With PBEsol+DMFT, we obtain for Ti₂TaSi₅Ge (space group P1, #1) a max. long-lived d moment (PM state) of 0.077 μ_B, a highest instantaneous on-site magnetic moment of the d electrons of 1.632 μ_B and a ratio of the quasiparticle effective mass to the band mass of 1.071. With PBEsol+DMFT, we obtain for v_Y[0] in yttrium cobalt germanide Y₂Co₃Ge (space group R3̄m, #166) (24-atom simulation cell) a max. long-lived d moment (PM state) of 0.504 μ_B and a highest instantaneous on-site magnetic moment of the d electrons of 1.511 μ_B. With PBEsol+DMFT, we obtain for a neutral F vacancy (site 1 of 3) in InCrGaF6 (space group C2) (27-atom cell) a max. long-lived d moment (PM state) of 3.942 μ_B and a highest instantaneous on-site magnetic moment of the d electrons of 3.967 μ_B. Calculations on a (101̄0) slab of Ni-Al compound Ni₅Al (space group P6̄2m, #189) (t_film = 7.4 Å) with PBEsol+DMFT yield a max. long-lived d moment (PM state) of 0.429 μ_B, a highest instantaneous on-site magnetic moment of the d electrons of 1.011 μ_B and a ratio of the quasiparticle effective mass to the band mass of 2.377. With PBEsol+DMFT, we obtain for VH₄O₂Cl₂ (space group C2/m, #12) (remark: not the ground state) a max. long-lived d moment (PM state) of 2.968 μ_B and a highest instantaneous on-site magnetic moment of the d electrons of 3.036 μ_B. Calculations on a neutral He interstitial in BaCoS2O8 (space group C2/m) (36-atom cell) with PBEsol+DMFT yield a max. long-lived d moment (PM state) of 2.876 μ_B and a highest instantaneous on-site magnetic moment of the d electrons of 2.898 μ_B. Calculations on Co7Ge3 (space group C2/m) with PBEsol+DMFT yield a max. long-lived d moment (PM state) of 0.499 μ_B, a highest instantaneous on-site magnetic moment of the d electrons of 1.484 μ_B and a ratio of the quasiparticle effective mass to the band mass of 1.711. With PBEsol+DMFT, we obtain for the barium cobalt germanide BaCo₂Ge₂ (space group I4/mmm, #139) a max. long-lived d moment (PM state) of 0.119 μ_B, a highest instantaneous on-site magnetic moment of the d electrons of 1.398 μ_B and a ratio of the quasiparticle effective mass to the band mass of 1.263.